{"formula": "GeMoO5", "sg": "P4/n", "xc": "r2SCAN+U", "ΔHf [eV per atom]": -1.9}
{"formula": "Rh₅CuIn₆", "sg": "P-3m1", "xc": "r2SCAN+rVV10", "ΔHf [eV per atom]": -0.4}
{"formula": "Hf31RuO64", "sg": "P-42m", "xc": "r2SCAN meta-GGA", "ΔHf [eV per atom]": -3.7}
{"formula": "NaPrTe₂", "sg": "R-3m", "xc": "r2SCAN+rVV10", "ΔHf [eV per atom]": -1.6}
{"formula": "MgAl₂Si₂C₄", "sg": "P2₁/c", "xc": "HSEsol", "ΔHf [eV per atom]": -0.2}
{"formula": "MgCdAlSi₂N₅", "sg": "P1", "xc": "HSE06 hybrid DFT", "ΔHf [eV per atom]": -1.0}
{"formula": "In7Ga5O18", "sg": "P-62m", "xc": "r2SCAN meta-GGA", "ΔHf [eV per atom]": -1.9}
{"formula": "Li₇AlNb₂O₁₀", "sg": "P-1", "xc": "PBE0", "ΔHf [eV per atom]": -2.6}